DFT results

Task: estimate the PET-MAD-S 1.6 (machine-learned potential) result for V2PdAsS4 (P312, trigonal) (remark: without LO-TO splitting).
Answer: top optical phonon 481 cm⁻¹

Q: What does PET-MAD-S 1.6 (machine-learned potential) give for Pd3Zn2In (P4/mmm, tetragonal) (uniaxially strained by -2.4% along [100])?
A: The volume is 15 Å³ per atom.

Task: estimate the HSE06 result for NaPb2GaO4 (I-42m, tetragonal) (cell parameters taken from NaCd2GaO4).
Answer: calculated band gap 1.6 eV

Task: estimate the PBEsol result for SnGe (Amm2, orthorhombic) (uniaxially strained by -0.5% along [100]).
Answer: volume 23 Å³ per atom